First-principles data

Ag3GeTe4 in I-42m; r2SCAN+rVV10; minimum swap energy ΔE_swap over pairs of unlike atoms: 0.75 eV